Simulation summary

We ran DFT (PBEsol) on Ca_{Mg} in cubic MgIr2In (space group Fm-3m, cubic) (1-in-8 replacement) and found that its density of states within about 0.4 eV of the Fermi level is 0.395 states/eV per atom.
When the (100) surface of orthorhombic mercuric selenide (space group Pmn2_1, orthorhombic) (film thickness 9.8 Å) is calculated with HSE06 hybrid DFT, the surface energy is -0.09 J/m².
When C substituting for N (site 3 of 3) in PbN3Br (space group Pnma) (1 in 24) is calculated with r2SCAN+rVV10, the net spin moment of the cell is 1 μB and the largest spin moment on one atom is 0.262 μB.
When a neutral P-on-Zn antisite in BaZn3P3 (space group Pm-3n) (28-atom cell, from the pure elements) is calculated with DFT (PBEsol), the defect formation energy is 0.51 eV.
We ran r2SCAN meta-GGA on BeHgZnTe3 (space group Imm2) and found that its volume is 28.6 Å³ per atom.
We ran r2SCAN meta-GGA on the (10-10) surface of trigonal Ba2In6Sn (space group P-3m1, trigonal) (film thickness 11.7 Å) and found that its mean distance to the nearest neighbour is 3.139 Å, its distance between the film's outermost nuclei is 10.25 Å and its shortest distance between two atoms is 2.969 Å.
When cubic HfV3 (space group Fm-3m, cubic) is calculated with RPA@PBEsol (remark: doubtful: it includes the strain energy of another functional's geometry), the energy of mixing from V and Hf in the Im-3m structure is 75.78 meV/atom.
We ran HSE12s on the (11-20) surface of trigonal Li2TiN2 (space group P-3m1, trigonal) (film thickness 7.6 Å) and found that its electron affinity is 2.12 eV.
We ran HSE06 hybrid DFT on hexagonal CaYS2 (space group P6_3/mmc, hexagonal) (remark: doubtful: it includes the strain energy of another functional's geometry) and found that its energy of formation is -2.19 eV per atom.
We ran r2SCAN meta-GGA on tetragonal La2Ni3AgSi4 (space group P-4m2, tetragonal) and found that its lattice constant a is 4.141 Å and its lattice constant c is 9.865 Å.
We ran r2SCAN+SOC on the (001) surface of Pt6Cu5Sb (space group Immm) (17.8 Å film) and found that its work function is 5.09 eV.
We ran DFT (PBEsol) on the (10-10) surface of rhombohedral LiTbSe2 (space group R-3m, rhombohedral) (film thickness 4.7 Å) and found that its work function is 4.88 eV.
When a sheet of Ga8Te3Se5 (space group Cm) (2 layers) is calculated with HISS, the calculated band gap is 2.27 eV.
When Ga substituting for B in RuB2 (space group Pmmn) (1 in 16) is calculated with optPBE-vdW, the substitution energy is 2.22 eV.
We ran sX-LDA on orthorhombic SrPbZr2Se6 (space group Pmn2_1, orthorhombic) and found that its calculated band gap is 0.87 eV.
When tetragonal ScV4Ru5 (space group P4/mmm, tetragonal) is calculated with HSE06 hybrid DFT, the calculated band gap is 0.00 eV.
We ran r2SCAN meta-GGA on Sr2Y2Au2SeS5 (space group Pm) (remark: doubtful) and found that its mean electron mass is 0.55 electron masses.
We ran GW (G0W0@r2SCAN) on Hf_{Ti} (site 2 of 2) in Th2S3-type titanium sesquioxide (space group Pnma, orthorhombic) (1-in-16 replacement) (remark: doubtful) and found that its calculated widest gap near the Fermi level is 0.505 eV and its calculated gap between filled and empty levels is 0.505 eV. In the lab, undoped Ti2O3 (phase not stated) shows a band gap of 0.2 eV (semiconducting phase below 390 K).
When Ag_{i}× in tetragonal SrAgIn2Sn (space group I4mm, tetragonal) (25-atom supercell, referenced to the pure elements) is calculated with r2SCAN+SOC (remark: doubtful: it includes the strain energy of another functional's geometry), the defect formation energy is 1.64 eV.
When the (100) surface of tetragonal Y5Bi4Se (space group I4/m, tetragonal) (film thickness 14.5 Å) is calculated with HISS, the calculated band gap is 0.00 eV.
When Y_{La} (13-fold site) in orthorhombic Mg4La2RhAg (space group Amm2, orthorhombic) (1-in-8 replacement) is calculated with BLYP (remark: doubtful: it includes the strain energy of another functional's geometry), the substitution energy is 0.07 eV.
When orthorhombic Nb2MoReS8 (space group Imm2, orthorhombic) is calculated with r2SCAN+D3(BJ), the density of states within about 0.4 eV of the Fermi level is 0.479 states/eV per atom.
When cubic UNi4In (space group F-43m, cubic) is calculated with DFT (PBEsol) (remark: doubtful), the spin polarisation near the Fermi level is 1.80 % and the largest spin moment on one atom is 0.034 μB.
When the (110) surface of monoclinic ruthenium(IV) oxide (space group C2/m, monoclinic) (film thickness 9.0 Å) is calculated with r2SCAN meta-GGA, the surface energy is 1.78 J/m².
When Vac_{Hg}× (site 3 of 3) in tetragonal Cd2Hg5Te7 (space group I-4m2, tetragonal) (supercell of 28 atoms) is calculated with HSE06 hybrid DFT (remark: doubtful: the moment doesn't fit the electron count, so bands are partly filled on this k-mesh), the calculated widest gap near the Fermi level is 0.346 eV, the calculated gap between filled and empty levels is 0.000 eV, the net spin moment of the cell is 0.750 μB and the largest spin moment on one atom is 0.126 μB.
We ran HSE06 hybrid DFT on Fe_{Co} (4-fold site) in orthorhombic Co5B2P (space group Fmmm, orthorhombic) (1-in-20 replacement) (remark: doubtful: the cells may be in different spin or electronic states, so their differences needn't come from the stated change) and found that its net spin moment of the cell is 27.46 μB.
When the (10-11) surface of hexagonal triiron aluminide (space group P6_3/mmc, hexagonal) (film thickness 9.0 Å) is calculated with HSE06 hybrid DFT, the density of states within about 0.2 eV of the Fermi level is 0.326 states/eV per atom, the spin polarisation near the Fermi level is 3.50 % and the largest spin moment on one atom is 3.097 μB.
We ran PET-OMAD-S (machine-learned potential) on the (001) surface of tetragonal Au4Cu4Sn (space group I4/m, tetragonal) (film thickness 8.7 Å) and found that its surface energy is 1.01 J/m².
We ran HISS on the (100) surface of orthorhombic MgZn2S2Te (space group Imm2, orthorhombic) (film thickness 4.0 Å) and found that its electron affinity is 2.81 eV.
When the (110) surface of cubic MgNi2Al (space group Fm-3m, cubic) (film thickness 10.3 Å) is calculated with DFT (PBEsol), the calculated band gap is 0.00 eV.
We ran r2SCAN+rVV10 on orthorhombic bismuth oxysulfide (space group Pnnm, orthorhombic) and found that its volume is 17.6 Å³ per atom.
When the (0001) surface of hexagonal PtCu3 (space group P6_3/mmc, hexagonal) (film thickness 6.3 Å) is calculated with TM (remark: doubtful), the work function is 5.17 eV.